Simulation summary

According to PBE, a substitutional gallium impurity at the germanium site (next to 4 Ge) in ordered Sn0.2Ge0.4Si0.4 (R3m, no. 160) (doped with 8.33% gallium) has a N(E) within ~0.4 eV of E_F of 0.101 states/eV per atom. According to vdW-DF-cx, a substitutional tantalum impurity at the vanadium site in half-Heusler VCoSb (substitution level 1/8) (remark: doubtful) has a N(E) within ~0.4 eV of E_F of 0.939 states/eV per atom and a DOS spin polarization near E_F of 85.66 %. According to r2SCAN, a substitutional niobium impurity at the titanium site in TiSnSe4 (P-3m1, no. 164) (doped at 1 in 4, biaxially strained by +1% in the (0001) plane) has a N(E) within ~0.4 eV of E_F of 0.249 states/eV per atom. According to PBE, a substitutional gallium impurity at the germanium site in WGeSi (I4mm, no. 107) (substitution level 1/9) has a N(E) within ~0.4 eV of E_F of 0.225 states/eV per atom. At the PBE level, PtFeNi6 (Fm-3m, no. 225) shows a N(E) within ~0.4 eV of E_F of 1.135 states/eV per atom, a DOS spin polarization near E_F of -57.18 % and a highest spin moment of any atom of 2.946 Bohr magnetons. At the PBEsol level, Ta3Nb3CN5 (P4mm) shows a N(E) within ~0.4 eV of E_F of 0.398 states/eV per atom. According to PBE, a substitutional titanium impurity at the niobium site in NbAs2 (I4/mmm, no. 139) (doped with 11.1% titanium) has a N(E) within ~0.4 eV of E_F of 0.479 states/eV per atom. According to AM05, PdHf2 (Fm-3m, no. 225) has a N(E) within ~0.4 eV of E_F of 1.328 states/eV per atom.